Computed values

Q: What does DFT (LDA) give for aluminium tantalate (space group P$\bar{4}$m2) (in the unit cell of ScTaO$_{4}$)?
A: The mean distance to the nearest neighbour is 1.923 Å and the mean distance from the Al site to its 4 nearest neighbours is 1.930 Å.

Task: estimate the DFT-PBEsol result for ordered CdS$_{0.5}$Se$_{0.5}$ (space group P3m1) (in the unit cell of Hg$_{2}$SSe).
Answer: mean distance to the nearest neighbour 2.573 Å and mean distance from the Cd site to its 4 nearest neighbours 2.601 Å

Task: estimate the DFT-PBEsol result for a two-dimensional (2D) nanosheet of ordered GeS$_{0.5}$Se$_{0.5}$ (strained +2% along both in-plane axes).
Answer: mean distance to the nearest neighbour 2.437 Å, height between the outermost atoms 2.476 Å, shortest distance from Se to its first shell of neighbours 2.509 Å and longest distance from Se to its first shell of neighbours 2.655 Å

Q: What does DFT-PBEsol give for Cs$_{4}$HfSnCl$_{12}$ (cesium hafnium tin chloride) (space group R$\bar{3}$m) ((10$\bar{1}$0) biaxial strain, ε$_{∥}$ = +3%, ε$_{⊥}$ = 0)?
A: The mean distance to the nearest neighbour is 2.722 Å, the shortest distance from Sn to its first shell of neighbours is 2.450 Å and the longest distance from Sn to its first shell of neighbours is 2.455 Å.

Q: What does DFT-PBE give for Hf3ZrO8 (space group Amm2) (+1.12% shear strain between [010] and [100])?
A: The mean distance to the nearest neighbour is 2.066 Å, the shortest distance from O to its first shell of neighbours is 2.061 Å and the longest distance from O to its first shell of neighbours is 2.079 Å.

Q: What does rev-vdW-DF2 give for hexagonal GST-147 (shear strain of +2.25% between the [11$\bar{2}$0] and [0001] directions)?
A: The mean distance to the nearest neighbour is 3.021 Å, the shortest distance from Sb to its first shell of neighbours is 3.013 Å and the longest distance from Sb to its first shell of neighbours is 3.200 Å.

Q: What does DFT-PBE give for intermetallic PdNi$_{3}$ (space group C2/m) (+2.4% uniaxial deformation along [001], cell otherwise fixed)?
A: The mean distance to the nearest neighbour is 2.519 Å, the shortest distance from Pd to its first shell of neighbours is 2.565 Å and the longest distance from Pd to its first shell of neighbours is 2.749 Å.

Q: What does rev-vdW-DF2 give for TaMoSTe$_{3}$ (space group P3m1) (shear strain of +0.75% between the [1$\bar{1}$00] and [0001] directions)?
A: The mean distance to the nearest neighbour is 2.658 Å, the shortest distance from S to its first shell of neighbours is 2.479 Å and the longest distance from S to its first shell of neighbours is 2.482 Å.

Task: estimate the DFT-PBEsol result for Ti$_{5}$Nb$_{5}$Ge$_{6}$ (titanium niobium germanide) (space group Amm2) (+3.6% uniaxial deformation along [100], cell otherwise fixed).
Answer: mean distance to the nearest neighbour 2.605 Å, shortest distance from Ge to its first shell of neighbours 2.558 Å and longest distance from Ge to its first shell of neighbours 3.240 Å

Q: What does DFT-PBE give for ordered Ti$_{2}$In$_{0.5}$Al$_{0.5}$O (space group P$\bar{6}$m2) ((10$\bar{1}$0) biaxial strain, ε$_{∥}$ = +1.6%, ε$_{⊥}$ = 0)?
A: The mean distance to the nearest neighbour is 2.344 Å, the shortest distance from In to its first shell of neighbours is 3.001 Å and the longest distance from In to its first shell of neighbours is 3.039 Å.

Q: What does DFT-r2SCAN give for perovskite potassium trifluorozincate (-2.25% uniaxial deformation along [001], cell otherwise fixed)?
A: The mean distance to the nearest neighbour is 2.168 Å, the shortest distance from Zn to its first shell of neighbours is 1.980 Å and the longest distance from Zn to its first shell of neighbours is 2.025 Å.

Q: What does DFT-r2SCAN give for HfVSi$_{2}$ (hafnium vanadium silicide) (space group R$\bar{3}$m) (in the unit cell of HfTaSi$_{2}$)?
A: The mean distance to the nearest neighbour is 2.570 Å and the mean distance from the V site to its 6 nearest neighbours is 2.521 Å.

Task: estimate the DFT (LDA) result for In$_{2}$Ga$_{3}$As$_{3}$Bi$_{2}$ (space group R3m) (in the unit cell of In$_{2}$Ga$_{3}$As$_{3}$Sb$_{2}$).
Answer: mean distance to the nearest neighbour 2.542 Å and mean distance from the Bi site to its 4 nearest neighbours 2.749 Å

Task: estimate the DFT-PBE result for NbAu7 (space group Im-3m) (on the lattice of FeAu7).
Answer: mean distance to the nearest neighbour 2.830 Å and mean distance from the Nb site to its 8 nearest neighbours 2.830 Å

Task: estimate the DFT-PBEsol result for intermetallic RuCo (space group R$\bar{3}$m) (shear strain of +3.38% between the [11$\bar{2}$0] and [0001] directions) (remark: not the ground state).
Answer: mean distance to the nearest neighbour 2.509 Å, shortest distance from Ru to its first shell of neighbours 2.509 Å and longest distance from Ru to its first shell of neighbours 2.581 Å

Task: estimate the DFT-PBE result for hexagonal La2O3 (space group P-3m1) (+2% uniaxial strain along [1-100], other dimensions held).
Answer: mean distance to the nearest neighbour 2.461 Å, shortest distance from O to its first shell of neighbours 2.390 Å and longest distance from O to its first shell of neighbours 2.798 Å